{"formula": "tetragonal Ag4BaAs2", "sg": "P42/mnm, no. 136", "case": "(001) surface plane, 6.4 Å thick layer", "xc": "GGA-PBEsol", "surface energy [J/m2]": 0.82}
{"formula": "tetragonal Ga2Ca2Sr", "sg": "I4/mmm, no. 139", "case": "(100) surface plane, 14.5 Å thick layer", "xc": "HSE", "density of states within about 0.2 eV of the Fermi level [states/eV per atom]": 0.591}
{"formula": "monoclinic CuRuY", "sg": "C2/m, no. 12", "case": "Ti(Y), 1 out of 12", "xc": "r²SCAN", "density of states within about 0.4 eV of the Fermi level [states/eV per atom]": 0.660}
{"formula": "triclinic Hg2Cd2Se3Te", "sg": "P1, no. 1", "case": "neutral v(Se) (site 3 of 3), 32-atom supercell, referenced to the pure elements", "xc": "WC", "remark": "doubtful: it includes the strain energy of another functional's geometry", "defect formation energy [eV]": 2.77}
{"formula": "Y2Zn4GaAl3", "sg": "P-4m2", "case": "Cd substituting for Ga, 1 in 4", "xc": "HSE", "substitution energy [eV]": 0.50}
{"formula": "orthorhombic Zn3SSeTe", "sg": "Imm2, no. 44", "case": "(100) surface plane, 4.0 Å thick layer", "xc": "rVV10", "remark": "doubtful: it includes the strain energy of another functional's geometry", "surface energy [J/m2]": 0.39}
{"formula": "orthorhombic NiCo2TiSi2", "sg": "Pmn21, no. 31", "xc": "r²SCAN", "lattice constant a [Å]": 3.612, "lattice constant b [Å]": 5.813, "lattice constant c [Å]": 6.781}
{"formula": "rhombohedral Sb2S2Te", "sg": "R-3m, no. 166", "case": "atomically thin sheet, 1L nanosheet", "xc": "rMS-RPBEl", "ionization energy [eV]": 5.74}
{"formula": "trigonal Ag2V3SbS6", "sg": "P31m, no. 157", "case": "P(S) (3-fold site), 1 out of 18", "xc": "r2SCAN+SOC", "density of states within about 0.4 eV of the Fermi level [states/eV per atom]": 0.569}
{"formula": "rhombohedral AlIn6As4Sb3", "sg": "R3m, no. 160", "case": "neutral v(In) (site 1 of 6), calculated in a cell of 42 atoms", "xc": "HISS", "calculated gap between filled and empty levels [eV]": 0.000}
{"formula": "monoclinic Zn2PtTi5", "sg": "C2/m, no. 12", "xc": "GGA-PBEsol", "lattice constant a [Å]": 5.384, "lattice constant b [Å]": 5.391, "lattice constant c [Å]": 8.811}
{"formula": "tetragonal In2ZnTi", "sg": "P4/mmm, no. 123", "case": "Ga(Zn), 1 out of 8", "xc": "HSE", "density of states within about 0.4 eV of the Fermi level [states/eV per atom]": 0.300}